Simulation summary

YCuSi2 (Cmcm), (061) surface
functional: r2SCAN
work function Φ: 4.09 eV

ScHfGe4 (Amm2), (100) surface
functional: r2SCAN
work function Φ: 4.47 eV

calcium palladium silicide Ca3PdSi3 (Cmcm), (021)-oriented surface
functional: r2SCAN
work function Φ: 2.51 eV

L10 TiGa, (110)-oriented surface
functional: r2SCAN
work function Φ: 4.08 eV

Fe3Co4 intermetallic (I4/mmm), (112)-oriented surface
functional: r2SCAN
work function Φ: 4.46 eV

Fe5Co2 intermetallic (R-3m), (10-17)-oriented surface
functional: r2SCAN+rVV10
work function Φ: 5.02 eV

Hf2Ga intermetallic (I4/mcm), (312)-oriented surface
functional: r2SCAN
work function Φ: 4.00 eV

rocksalt SnSb (Fm-3m), (210)-oriented surface
functional: r2SCAN
work function Φ: 4.42 eV

L12 Fe3Ge, (221)-oriented surface
functional: r2SCAN
work function Φ: 4.30 eV

niobium boride Nb3B4 (Immm), (114)-oriented surface
functional: r2SCAN
work function Φ: 3.80 eV
expt.: Nb3B4 (Immm): work function 3.88 eV (extrapolated to 0 K from linear high-temperature dependence)

Fe8Ir intermetallic (I4/mmm), (310)-oriented surface
functional: r2SCAN
work function Φ: 4.03 eV

lithium scandium germanide LiSc4Ge4 (Pnma), (101)-oriented surface
functional: r2SCAN
work function Φ: 3.75 eV

Sr3Ag6Cd5 intermetallic (Immm), (100)-oriented surface
functional: r2SCAN
work function Φ: 3.43 eV

Y2Ga intermetallic (Pnma), (110)-oriented surface
functional: r2SCAN+rVV10
work function Φ: 3.27 eV

copper aluminum silicide Cu12Al3Si (P4/mmm), (112)-oriented surface
functional: r2SCAN
work function Φ: 4.64 eV

magnesium silicide MgSi2 (P4332), (310)-oriented surface
functional: r2SCAN
work function Φ: 3.83 eV